{"formula": "Ga-doped wurtzite AlN with Ga on 16.7% of cation sites", "case": "0 GPa, Al40Ga8N48 quasirandom supercell, single configuration", "xc": "r²SCAN", "remark": "the same calculation in r2SCAN+rVV10 missed its lab check", "electromechanical coupling coefficient k_t² [%]": 4.9}
{"formula": "Er-doped wurtzite AlN with Er on 8.33% of cation sites", "case": "0 GPa, Al44Er4N48 quasirandom supercell, single configuration", "xc": "r²SCAN", "remark": "the same calculation in r2SCAN+rVV10 missed its lab check", "electromechanical coupling coefficient k_t² [%]": 8.3}
{"formula": "Y-doped wurtzite Al0.75Sc0.25N with Y on 8.33% of cation sites", "case": "(0001) film, biaxial strain ε = +3%, one quasi-random cation arrangement in an Al32Sc12Y4N48 cell", "xc": "PBEsol", "remark": "the same calculation in r2SCAN+rVV10 missed its lab check", "electromechanical coupling coefficient k_t² [%]": 37.1}
{"formula": "wz-ZnO:Li,Y with 16.7% Li and 16.7% Y as percentages of all cation sites", "case": "0 GPa, Zn32Li8Y8O48 quasirandom supercell, single configuration", "xc": "r2SCAN+rVV10", "remark": "not checked against measurements", "electromechanical coupling coefficient k_t² [%]": 14.0}
{"formula": "B-doped wurtzite GaN with B on 6.25% of cation sites", "case": "0 GPa, Ga45B3N48 quasirandom supercell, single configuration", "xc": "HSE06", "remark": "not checked against measurements", "electromechanical coupling coefficient k_t² [%]": 1.2}
{"formula": "wz-AlN:Ca,Ti with 12.5% Ca and 12.5% Ti as percentages of all cation sites", "case": "0 GPa, Al36Ca6Ti6N48 quasirandom supercell, single configuration", "xc": "LDA", "remark": "the same calculation in r2SCAN+rVV10 missed its lab check", "electromechanical coupling coefficient k_t² [%]": 11.5}
{"formula": "hexagonal wurtzite Al0.67Sc0.33N having Mg on 12.5% of its cation sites and compensating vacancies on 4.17% of its N sites", "case": "0 GPa, Al26Sc16Mg6N46 quasirandom supercell, single configuration", "xc": "PBEsol", "remark": "the same calculation in r2SCAN+rVV10 missed its lab check", "electromechanical coupling coefficient k_t² [%]": 33.7}
{"formula": "Gd-doped wurtzite Al0.67Sc0.33N with Gd on 2.08% of cation sites", "case": "0 GPa, Al31Sc16GdN48 quasirandom supercell, single configuration", "xc": "r²SCAN", "remark": "the same calculation in r2SCAN+rVV10 missed its lab check", "electromechanical coupling coefficient k_t² [%]": 19.6}
{"formula": "wz-AlN:Mg,Si with 16.7% Mg and 16.7% Si as percentages of all cation sites", "case": "0 GPa, Al32Mg8Si8N48 quasirandom supercell, single configuration", "xc": "r²SCAN", "remark": "the same calculation in r2SCAN+rVV10 missed its lab check", "electromechanical coupling coefficient k_t² [%]": 6.3}
{"formula": "wurtzite Al0.75Sc0.25N with Si on 8.33% of the cation sites and C on 8.33% of the anion sites", "case": "stress-free, one quasi-random Al32Sc12Si4C4N44 cell", "xc": "r²SCAN", "remark": "the same calculation in r2SCAN+rVV10 missed its lab check", "electromechanical coupling coefficient k_t² [%]": 16.3}
{"formula": "Gd-doped wurtzite AlN with Gd on 33.3% of cation sites", "case": "0 GPa, Al32Gd16N48 quasirandom supercell, single configuration", "xc": "r2SCAN+rVV10", "remark": "this method missed its lab check", "electromechanical coupling coefficient k_t² [%]": 10.2}
{"formula": "Lu-doped wurtzite Al0.67Sc0.33N with Lu on 8.33% of cation sites", "case": "0 GPa, Al28Sc16Lu4N48 quasirandom supercell, single configuration", "xc": "PBEsol", "remark": "the same calculation in r2SCAN+rVV10 missed its lab check", "electromechanical coupling coefficient k_t² [%]": 27.3}